| formula | method | work of separation per unit area [J m⁻²] | minimum atom–atom distance between film and substrate [angstrom] | contact potential difference Φ(Ti) − Φ(NdZn) [eV] |
|---|---|---|---|---|
| titanium(0001) on a NdZn(111) substrate | r2SCAN+rVV10 | 2.84 | 2.71 | 0.90 |